Formula & Space group & Theory & Theoretical band gap with spin-orbit coupling [eV] & Density [g/cm³] & Energy above competing phases [meV/atom] \\
\hline
ordered Mg$_{0.4375}$Cd$_{0.0625}$Zn$_{0.5}$SiAs$_{2}$ & I-4 & r2SCANh & 1.87 & 4.24 & 13 \\